Simulation summary

We ran r2SCAN ΔSCF on r2SCAN+rVV10 geometries on a surface Cu atom (bonded to 9 Cu, and to O of the adsorbate; 0.1 Å above the adsorbate-free surface's top heavy atom; one of 2 alike) beside intact adsorbed Si(nPr)(OMe)3 on clean (111) surface of copper (coverage 0.67 per nm²) (remark: its lab check passed, but had no case like this) and found that its Cu 2p3/2 binding energy (referenced to the Fermi level, calibrated to one measured line) is 932.47 eV, its Cu 2p3/2 BE shift from the substrate signal is -0.33 eV, its Cu 2p3/2 XPS shift due to initial-state effects, measured from the substrate's own peak is -0.42 eV and its Cu 2p3/2 core-level shift from the substrate line (final-state part only) is 0.09 eV.